Simulation summary

a-InGaZnO (In:Ga:Zn = 1:3:6), Zn atom (bonded to 4 O at 1.87 to 2.02 Å), defect-free, melt-quenched sample 4 | LAK on r2SCAN geometries (remark: such values missed their lab check; a learned potential made the glass; the sign means little, as η is near 1) | nuclear quadrupole coupling constant C_Q of ⁶⁷Zn -15.6 MHz
hydroxylated rutile SnO2(110), with 4.7 terminal OH and 4.7 bridging OH per nm², after adsorbing 6.2 HF per nm², removal of one surface atom as SnF4(g), cell area 1.29 nm² | HSE06//r2SCAN+rVV10 (remark: not checked against measurements; an upper bound; sensitive to the slab's thickness) | E_rem, lowest value among the sites found, any ligands sourced from the surface 4.98 eV
gaseous IrHF, name: fluorohydridoiridium | r2SCAN-D4//ωB97X-D3(BJ) (remark: not checked against measurements; a ground state's spin is unsure; not a one-electron transition, so may not be a spectrum's first strong band) | EA (vertical) 1.67 eV
BH2OC(CH3)(CHC(CH3)(O))* → acac* + BH2* on Cu(111), acac: acetylacetonate | RPBE//rev-vdW-DF2 (remark: the reactant is unbound in this method, so this means little) | Ea from the adsorbed reactant 1.01 eV
gaseous HfCpH3, name: (cyclopentadienyl)trihydridohafnium | ωB97M-V//ωB97X-D3(BJ) (remark: not checked against measurements) | VIE 9.76 eV | adiabatic IP (cation undergoes rearrangement) 7.98 eV | EA (vertical) 0.09 eV | electron affinity (adiabatic) 0.34 eV | negative-ion vertical detachment energy 0.57 eV
amorphous InGaZnO4, O atom (bonded to 1 Ga and 2 Zn; 3.90 Å from the defect) at an O vacancy (charge +2; the missing O was bonded to 2 In and 1 Zn; nearest metals Zn at 2.1 Å, In at 2.2 Å, In at 2.4 Å, Ga at 3.1 Å and Ga at 3.4 Å) | HSE06 on r2SCAN geometries (remark: such values missed their lab check; a learned potential made the glass) | oxygen-17 quadrupolar coupling C_Q -2.96 MHz
β-Si3N4 (P63/m), Se replacing N (SeN), N site type: 3 × Si at mean 1.73 Å, spin polarization 1 μB at q = 0 and 0 μB at q = -1 | DD-r2SCAN (remark: one charge is never the lowest (negative U)) | configuration coordinate displacement ΔQ for the 0/-1 transition 2.22 amu^½ Å | maximum displacement of any atom between the q = 0 and q = -1 geometries 0.38 Å
TiCpCl3 adsorbed on Si-terminated C54-TiSi2(111) precovered with 7.3 CH3 per nm², A = 1.36 nm² | RPBE//rev-vdW-DF2 (remark: the same calculation in rev-vdW-DF2 missed its lab check on clean surfaces; the surface itself rearranges; the layer rearranges into a lower form than its reference; may include a further rebuilding of the surface) | Ead (negative = bound) 0.29 eV | ΔΔE_ads vs. clean surface (positive = weaker binding) -0.07 eV